YbAl2Se4 [Cccm] was studied in r²SCAN, where its average Bader volume per Yb atom equals 18.6 Å³, its average Bader volume per Al atom equals 6.0 Å³ and its average Bader volume per Se atom equals 35.8 Å³.

Within r²SCAN, the Zr-Fe-Ga compound Zr2FeGa3 [No. 194] is found to have an average Bader volume per Zr atom of 16.0 Å³, an average Bader volume per Fe atom of 15.4 Å³ and an average Bader volume per Ga atom of 17.2 Å³.

Within r²SCAN, ScCo4P2 (scandium cobalt phosphide) [No. 136] is found to have an average Bader volume per Sc atom of 10.0 Å³, an average Bader volume per Co atom of 10.8 Å³ and an average Bader volume per P atom of 15.0 Å³.

C6H18N4O7S2 [No. 2] was studied in r²SCAN+rVV10, where its average Bader volume per C atom equals 9.0 Å³, its average Bader volume per H atom equals 5.4 Å³, its average Bader volume per O atom equals 16.6 Å³, its average Bader volume per N atom equals 9.0 Å³ and its average Bader volume per S atom equals 4.7 Å³.

Within r²SCAN, Y4AuSe3 (yttrium gold selenide) [No. 65] is found to have an average Bader volume per Y atom of 16.0 Å³, an average Bader volume per Au atom of 36.4 Å³ and an average Bader volume per Se atom of 32.3 Å³.

Within r²SCAN, the Ho-Au-Al compound HoAu3Al7 [No. 167] is found to have an average Bader volume per Ho atom of 16.6 Å³, an average Bader volume per Au atom of 36.0 Å³ and an average Bader volume per Al atom of 10.1 Å³.

zinc telluride [No. 136] was studied in r²SCAN+rVV10, where its average Bader volume per Zn atom equals 17.2 Å³ and its average Bader volume per Te atom equals 42.0 Å³.

Within r²SCAN, the Ba-Co-Al compound BaCoAl6 [No. 123] is found to have an average Bader volume per Ba atom of 25.4 Å³, an average Bader volume per Co atom of 28.1 Å³ and an average Bader volume per Al atom of 17.3 Å³.

Within r²SCAN+rVV10, C12H12CuN2O6 [No. 9] is found to have an average Bader volume per N atom of 12.6 Å³, an average Bader volume per H atom of 4.4 Å³, an average Bader volume per Cu atom of 10.7 Å³, an average Bader volume per C atom of 9.7 Å³ and an average Bader volume per O atom of 17.0 Å³.

Within r²SCAN+rVV10, YbHAt [No. 129] is found to have an average Bader volume per Yb atom of 17.1 Å³, an average Bader volume per H atom of 9.2 Å³ and an average Bader volume per At atom of 45.7 Å³.

ScMg3Zr3 [P63/m] was studied in r²SCAN, where its average Bader volume per Sc atom equals 14.3 Å³, its average Bader volume per Mg atom equals 11.2 Å³ and its average Bader volume per Zr atom equals 37.3 Å³.

Mg2VO2(BO3) [No. 55] was studied in r²SCAN+U, where its average Bader volume per Mg atom equals 4.5 Å³, its average Bader volume per V atom equals 8.0 Å³, its average Bader volume per B atom equals 1.5 Å³ and its average Bader volume per O atom equals 13.4 Å³.

LaZn3As3 (lanthanum zinc arsenide) [No. 148] was studied in r²SCAN, where its average Bader volume per La atom equals 22.2 Å³, its average Bader volume per Zn atom equals 15.3 Å³ and its average Bader volume per As atom equals 30.1 Å³.

NaMgSbTe3 [No. 11] was studied in r²SCAN+rVV10, where its average Bader volume per Na atom equals 11.3 Å³, its average Bader volume per Mg atom equals 7.2 Å³, its average Bader volume per Sb atom equals 26.0 Å³ and its average Bader volume per Te atom equals 49.9 Å³.

Within r²SCAN, BiGa(SeO3)3 [No. 19] is found to have an average Bader volume per Bi atom of 18.7 Å³, an average Bader volume per Ga atom of 6.9 Å³, an average Bader volume per Se atom of 16.2 Å³ and an average Bader volume per O atom of 14.8 Å³.

Within r²SCAN, cobalt diantimonide [No. 58] is found to have an average Bader volume per Co atom of 13.3 Å³ and an average Bader volume per Sb atom of 23.5 Å³.

Within r²SCAN, the Fe-Ni-Rh compound Fe4NiRh5 [No. 123] is found to have an average Bader volume per Fe atom of 10.2 Å³, an average Bader volume per Ni atom of 10.8 Å³ and an average Bader volume per Rh atom of 16.2 Å³.

calcium metaniobate [No. 162] was studied in r²SCAN, where its average Bader volume per Ca atom equals 12.4 Å³, its average Bader volume per Nb atom equals 8.9 Å³ and its average Bader volume per O atom equals 14.9 Å³.

Within r²SCAN, La2Zn [Pnma] is found to have an average Bader volume per La atom of 28.7 Å³ and an average Bader volume per Zn atom of 31.1 Å³.

the Ca-Pd-Au compound CaPdAu3 [No. 63] was studied in r²SCAN, where its average Bader volume per Ca atom equals 13.8 Å³, its average Bader volume per Pd atom equals 17.9 Å³ and its average Bader volume per Au atom equals 23.0 Å³.

Within r²SCAN, the Ti-Ni-Rh compound Ti4Ni3Rh [No. 166] is found to have an average Bader volume per Ti atom of 10.1 Å³, an average Bader volume per Ni atom of 16.5 Å³ and an average Bader volume per Rh atom of 20.3 Å³.

PdTi4S8 [C2/m] was studied in r²SCAN, where its average Bader volume per Pd atom equals 15.7 Å³, its average Bader volume per Ti atom equals 8.8 Å³ and its average Bader volume per S atom equals 23.7 Å³.

Within r²SCAN, the Pt-Zr-Ga compound Pt2ZrGa [No. 63] is found to have an average Bader volume per Pt atom of 21.0 Å³, an average Bader volume per Zr atom of 13.0 Å³ and an average Bader volume per Ga atom of 11.9 Å³.

ZrAl3-type MnPd3 was studied in r²SCAN, where its average Bader volume per Mn atom equals 10.8 Å³ and its average Bader volume per Pd atom equals 16.2 Å³.